First-principles data

r²SCAN predicts that Nb6VSn (space group Pm-3) has an Im ε_inter at ħω = 0.5 eV of 112, an Im ε_inter at ħω = 0.75 eV of 88, an Im ε_inter at ħω = 1 eV of 67, an Im ε_inter at ħω = 1.25 eV of 54, an Im ε_inter at ħω = 1.5 eV of 41 and an Im ε_inter at ħω = 2 eV of 28.